DFT results

When Mn2Ni4PtPd (Pmmm) ((001)-plane biaxial strain: +2.25%) is calculated with DFT (PBEsol), the net spin moment is 1.18 Bohr magnetons per atom. We ran PET-OMAD-S (machine-learned potential) on delta′-Ti2N ((110)-plane biaxial strain: +2.25%) and found that its strain energy Es is 11.02 meV per atom and its average of the two in-plane principal stresses (tension taken as positive) is 6.083 GPa. We ran r2SCAN-L on PdCu2Sn4 (R-3m) (remark: doubtful: it includes the strain energy of another functional's geometry) and found that its ΔHf is -0.08 eV per atom. We ran r2SCAN+D3(BJ) on C20H18N4 (P-1) and found that its computed band gap is 2.01 eV. When hexagonal SrNiO3 ((11-20)-plane biaxial strain: +0.8%) is calculated with r2SCAN+SOC (remark: doubtful), the electron band mass is 1.40 mₑ. When Hf3Ge2 (P4/mbm) (P = 10 GPa) is calculated with r2SCAN meta-GGA, the mean atomic volume is 17.6 Å³ per atom. When CoSnF6 (R-3) is calculated with evGW0@r2SCAN, the computed band gap is 5.16 eV. When SrAg2 (P6/mmm) is calculated with r2SCAN meta-GGA, the Debye temperature ΘD from the average sound velocity is 183.3 K. We ran r2SCAN meta-GGA on Ir3Te2 (R32) (on the lattice of Pt3Te2) and found that its density of states N(E) averaged over approximately EF ± 0.2 eV is 0.696 states/eV per atom. We ran DFT (PBEsol) on Co4AgAl5 (P4/mmm) and found that its mean atomic volume is 12.2 Å³ per atom. When C8H6I4 (P-1) (P = 3 GPa) is calculated with r2SCAN+D3(BJ), the electron band mass is 2.36 mₑ. We ran r2SCAN+rVV10 on Sn6Ge7Pb3 (Pm) and found that its density of states N(E) averaged over approximately EF ± 0.4 eV is 0.184 states/eV per atom. We ran mBEEF on ZrPdCuIn (P-43m) and found that its computed band gap is 0.00 eV. When GaBN2 (Aem2) is calculated with rSCAN (remark: doubtful), the hole effective mass mh* harmonically averaged over directions is 1.192 mₑ. When Ru5Co2Ni5 (C2/m) (constrained to the Fe5Co2Ni5 lattice) is calculated with r2SCAN meta-GGA, the net spin moment is 0.42 Bohr magnetons per atom. When C7H5N (Pc) is calculated with rVV10, the electron band mass is 2.20 mₑ. When Pd3AgSn2Sb6 (R-3) is calculated with DFT (PBEsol), the density of states N(E) averaged over approximately EF ± 0.4 eV is 0.489 states/eV per atom. When Hf4TiN4 (I4/m) is calculated with DFT (PBEsol), the density of states N(E) averaged over approximately EF ± 0.2 eV is 0.464 states/eV per atom. When CsRbSn2O3 (R-3m) is calculated with r2SCAN meta-GGA, the hole effective mass mh* harmonically averaged over directions is 0.264 mₑ. We ran r2SCAN meta-GGA on Sc2Ge2O7 (C2/m) (P = 9 GPa) and found that its incompressibility is 173 GPa. We ran N12-SX on Sr2TiBiSe6 (R-3) and found that its computed band gap is 0.00 eV. We ran rMS-RPBEl on Ta2WCo5 (Pmmm) (P = 12 GPa) and found that its computed band gap is 0.00 eV. We ran TPSS on MgSr (Pm-3m) and found that its density of states N(E) averaged over approximately EF ± 0.2 eV is 0.914 states/eV per atom and its average vF is 4.759 10⁵ m/s. We ran r2SCAN meta-GGA on Fr2AsOF5 (I4mm) (remark: doubtful) and found that its hole effective mass mh* harmonically averaged over directions is 2.818 mₑ.